Calculated properties

Within optB88-vdW, ordered ReS1.5Se0.5 (space group R3m, rhombohedral) (remark: doubtful: it includes the strain energy of another functional's geometry) is found to have a formation energy per atom of -0.35 eV atom⁻¹.

Within PET-OMat-S (machine-learned potential), the niobium sulfide Nb2S5 (space group Pmmn, orthorhombic) (at a pressure of 4 GPa) is found to have a cell volume per atom of 24.8 A^3/atom.

Within DFT-PBE, Pb7S4Se3 (space group R-3m) (R-3m order with 14% unlike pairs) is found to have an energy relative to the R-3m ordering with 29% unlike pairs of 0.151 meV/atom.

Within DFT-PBEsol, the iron cobalt boride FeCoB (space group Ima2, orthorhombic) (under biaxial strain of +0.75% in the (001) plane) is found to have an average DOS within approximately ±0.2 eV of the Fermi level of 0.721 states/eV per atom, a spin polarisation in the vicinity of the Fermi level of -24.51 %, a max. atomic spin moment ms of 1.921 Bohr magnetons, an E_strain of 1.368 meV/atom and an average of the two in-plane principal stresses (tension taken as positive) of 3.437 GPa.